Calculated properties

intermetallic Li2PdAl in F-43m, no. 216 (averaged over orientations, single crystal with fully diffuse surfaces) was studied in RPBE + a Boltzmann size-effect model (remark: not checked against measurements; its bulk resistivity comes from a calculation that missed its lab check), where its ρ(295 K) of a square wire, w = h = 5 nm equals 24.4 uOhm cm, its ρ(295 K) of a square wire, w = h = 10 nm equals 16.1 uOhm cm, its ρ(295 K) of a square wire, w = h = 20 nm equals 11.9 uOhm cm and its ρ(295 K) of a square wire, w = h = 50 nm equals 9.42 uOhm cm.
gaseous Hacnac⁻ (doublet, anion of: 4-methylamino-3-penten-2-one) was studied in ωB97X-D3(BJ) (remark: more diffuse functions might bind the anion more; the ion is at best metastable), where its N-H bond distance equals 1.025 angstrom and its C-O bond distance equals 1.290 angstrom.